Computed values

* free-standing (001) slab of polar orthorhombic (Pca21) Hf0.5Zr0.5O2 with 2 cation layers, P ∥ c, alternating Hf/Zr planes, 2 H2O(ads) per face and 1 H⁺ moved (P+ face → P− face) per 26 Å²: r2SCAN+rVV10 (remark: not checked against measurements) layer-resolved ECoN, cation layer 1 from the positive (P+) polar surface 6.7, layer-resolved ECoN, cation layer 2 from the positive (P+) polar surface 6.8
* free-standing (101) slab of polar orthorhombic (Pca21) HfO2 with 8 cation layers, bulk P along [001], 1 surface oxygen per face per 36 Å² cell replaced, each by 2 fluorine atoms: r2SCAN+rVV10 (remark: not checked against measurements; it may have no barrier to the lower form; only metastable) layer-resolved ECoN, cation layer 1 from the positive (P+) polar surface 5.7, layer-resolved ECoN, cation layer 2 from the positive (P+) polar surface 6.4, layer-resolved ECoN, cation layer 3 from the positive (P+) polar surface 6.7, layer-resolved ECoN, cation layer 4 from the positive (P+) polar surface 6.5, layer-resolved ECoN, cation layer 5 from the positive (P+) polar surface 6.4, layer-resolved ECoN, cation layer 6 from the positive (P+) polar surface 6.5